Calculated properties

Task: estimate the DD-r2SCANH with spin-orbit coupling result for TiWO2(PO4)2 (P4/n).
Answer: computed bandgap 5.17 eV

Q: What does G0W0 with spin-orbit coupling give for LiSc2SbO6 (R3)?
A: The computed bandgap is 6.51 eV.